Calculations on a surface Ti atom (bonded to 3 N, and to F of the adsorbate; 0.7 Å above the adsorbate-free surface's top heavy atom) beside reacted NF3 (split into F2HN (with H from the slab, with no bond to the surface) and F (on Ti)) on TiN(111), with a full layer of NH in the places of the next N (coverage 1.08 per nm²) with RPBE ΔSCF on r²SCAN+rVV10 geometries (remark: its lab check passed, but had no case like this; an idealized termination; other products may be lower) yield a Ti 2p3/2 CLS relative to the substrate component of 0.85 eV.
With PBEsol ΔSCF on r²SCAN+rVV10 geometries, we obtain for a surface Ti atom (bonded to 6 O; 1.5 Å below the adsorbate-free surface's top heavy atom) beside intact adsorbed trisilylamine on (001)-oriented anatase TiO2 after surface hydroxylation (4.7 × 10¹⁴ terminal OH groups/cm²) (areal coverage of 0.78 per square nanometer) (remark: its lab check passed, but had no case like this; the real surface's full reconstruction is left out; less sure, as electrons probably drifted into a level that the hole pulls down; less sure for a transition metal in a compound) a Ti 2p3/2 CLS relative to the substrate component of -0.17 eV.
Calculations on a surface Ti atom (bonded to 8 Si, and to Al of the adsorbate; level with the adsorbate-free surface's top heavy atom) beside reacted AlHMe2 (split into C2H6Al (on Si and Ti) and H (on Si and Ti)) on clean C54 TiSi2(001) surface (areal coverage of 0.64 per square nanometer) with r²SCAN ΔSCF on r²SCAN+rVV10 geometries (remark: its lab check passed, but had no case like this; the thin slab distorts; the surface is metastable, as it has a lower form; other products may be lower) yield a Ti 2p3/2 CLS relative to the substrate component of 0.60 eV, an initial-state component of the Ti 2p3/2 binding energy shift with respect to the substrate line of 0.98 eV and a core-hole screening contribution to the Ti 2p3/2 BE shift relative to the substrate signal of -0.38 eV.
With PBEsol ΔSCF on r²SCAN+rVV10 geometries, we obtain for a Ti atom (bonded to 4 Cl, and to 4 W of the surface) of intact adsorbed TiCl4 on pristine tungsten (110) substrate (areal coverage of 0.88 per square nanometer) (remark: not checked against measurements; at best metastable, as a reacted form is lower; less sure for a transition metal in a compound) a XPS chemical shift of Ti 2p3/2 vs. Ti bonded to 4 Cl in TiCl4(g) (adsorbate-free surface work function added) of -5.24 eV.